First-principles data

GaSiGe2 (P1), P1 order with 62% unlike pairs / LDA / energy relative to the P2 ordering -1.915 meV atom⁻¹
TaVSi4 (C222) / PBE (remark: doubtful: it includes the strain energy of another functional's geometry) / energy relative to the P2 ordering -1.682 meV atom⁻¹
SnHfSiO6 (P222_1, no. 17), P2221 ordered phase, 100% dissimilar pairs / PBE / energy relative to the P2 ordering 1.074 meV atom⁻¹